Simulation summary

rhombohedral P2SrZr (space group R-3m, #166) / Boltzmann equation in r2SCAN (remark: without scattering by electrons; metallic, and in good metals electrons carry most of the heat; the lattice part leaves out scattering by electrons, so may be too high) / max-to-min anisotropy ratio of the phonon thermal conductivity at 600 K from r²SCAN BTE calculations: 1.02 / κ_lat along the lowest-conductivity axis (T = 600 K, BTE, r²SCAN): 4.30 W/m-K / κl,avg at T = 600 K (r²SCAN): 4.35 W/m-K